We ran r2SCAN on strontium nickel phosphide (SrNi₅P₃) (Cmcm) and found that its formation energy is -0.76 eV/atom.
When gadolinium hafnium oxide (Gd₂HfO₅) (Cmcm) is calculated with r2SCAN, the formation energy is -3.73 eV/atom.